Q: What does PET-OMat-S (machine-learned potential) give for a neutral Rh-on-Au antisite (5-fold site) in Ca2RhAu3Ga4 (P-4m2) (30-atom cell, from the pure elements)?
A: The E_f is -0.20 eV.

Q: What does LDA give for the neutral cadmium vacancy (V_{Cd}) (site 2 of 7) in Cd7HgS4Se4 (P1, #1) (pure-element reservoirs, 32-atom supercell)?
A: The E_f is 3.56 eV.

Task: estimate the HSE06 result for a neutral aluminum-on-platinum antisite (Al_{Pt}) (site 2 of 3) in Sr2Pt4CuAl3 (P-4m2, #115) (pure-element reservoirs, 30-atom supercell) (remark: doubtful: it includes the strain energy of another functional's geometry).
Answer: E_f 1.91 eV

Task: estimate the vdW-DF-C09 result for a neutral Ag-on-As antisite (site 1 of 2) in Ba8AgAs5 (I-4) (28-atom cell, from the pure elements) (remark: doubtful: it includes the strain energy of another functional's geometry).
Answer: E_f 3.11 eV

Q: What does LDA give for a neutral indium-on-vanadium antisite (In_{V}) in VNi5In (P4/mmm, #123) (pure-element reservoirs, 28-atom supercell) (remark: doubtful: it includes the strain energy of another functional's geometry)?
A: The E_f is 0.82 eV.

Q: What does HSE06 give for a neutral P-on-Cu antisite in ScCu4P2 (P42/mnm) (28-atom cell, from the pure elements) (remark: doubtful: it includes the strain energy of another functional's geometry)?
A: The E_f is 2.03 eV.

Task: estimate the LDA result for a neutral N-on-S antisite in Sc4SnN2S (P-6m2) (32-atom cell, from the pure elements) (remark: doubtful: it includes the strain energy of another functional's geometry).
Answer: E_f 1.72 eV

Task: estimate the HSE06 result for the neutral phosphorus vacancy (V_{P}) (site 6 of 7) in Ta3Nb2Mo2P7 (P3m1, #156) (pure-element reservoirs, 42-atom supercell) (remark: doubtful: it includes the strain energy of another functional's geometry).
Answer: E_f 4.72 eV

Q: What does r2SCAN+D3(BJ)-ATM give for neutral interstitial platinum (Pt_{i}) in BaPt4Pd8 (C2/m, #12) (pure-element reservoirs, 26-atom supercell)?
A: The E_f is 1.93 eV.

Task: estimate the HSE06 result for a neutral Ru vacancy in Hf2RuRh (Fm-3m) (32-atom cell, from the pure elements) (remark: doubtful: it includes the strain energy of another functional's geometry).
Answer: E_f 2.05 eV

Task: estimate the MACE-MPA-0 (machine-learned potential) result for a neutral niobium-on-titanium antisite (Nb_{Ti}) in TiNbCo5Al (P4/mmm, #123) (pure-element reservoirs, 32-atom supercell).
Answer: E_f 0.93 eV

Q: What does r2SCAN+rVV10 give for the neutral tin vacancy (V_{Sn}) in Ba3SnN (P63/mmc, #194) (pure-element reservoirs, 30-atom supercell)?
A: The E_f is 1.06 eV.

Task: estimate the r²SCAN result for the neutral gallium vacancy (V_{Ga}) (5-fold site) in SrAg3Ga9 (P-1, #2) (pure-element reservoirs, 26-atom supercell) (remark: doubtful: a label or description may not fit the structure that was computed).
Answer: E_f 0.10 eV

Task: estimate the SevenNet-l3i5 (machine-learned potential) result for a neutral K vacancy in K2NaRhH6 (P-3m1) (30-atom cell, from the pure elements).
Answer: E_f 1.18 eV

Q: What does HSE06 give for neutral interstitial calcium (Ca_{i}) in Ca4Cu (Pm-3m, #221) (Cu-rich environment, 40 atoms per supercell) (remark: doubtful: it includes the strain energy of another functional's geometry)?
A: The E_f is 0.34 eV.

Task: estimate the MACE-MPA-0 (machine-learned potential) result for the neutral zirconium vacancy (V_{Zr}) in Mg3Zr (P4/mmm, #123) (Zr-rich environment, 48 atoms per supercell) (remark: doubtful: it relaxed to a cell whose proportions differ from the given one's by over 8%).
Answer: E_f 1.62 eV